First-principles data

Si3O4F4 (C2, #5) by r²SCAN → average volume per atom 15.1 Å^3/atom
Mg2BeF6 (P312) by r2SCAN0 → calculated lowest direct bandgap 11.55 eV, calculated density 3.39 g/cc, energy relative to the most stable decomposition products 129 meV/atom